DFT results

According to HSE06 + one-dimensional multiphonon theory, Sc on Si's site next to a vacancy of C in 4H-SiC [P63mc] (on the hexagonal site of C and the quasi-cubic site of Si, net spin 1 μB at charge 0 and 0 μB at charge -1) (remark: the spin is unsure; other routes probably dominate; such values missed their lab check badly, and real capture can be far faster) has a hole-capture cross section of the -1 charge state at 300 K, direct multiphonon process of 1.6e-24 cm², a hole-capture cross section of the -1 charge state at 450 K, direct multiphonon process of 6e-24 cm², a hole capture coefficient C_p at 300 K by direct multiphonon capture, initial charge state -1 of 1.4e-17 cm³/s and an activation energy of the hole capture cross section near 300 K for charge state -1 of 0.06 eV.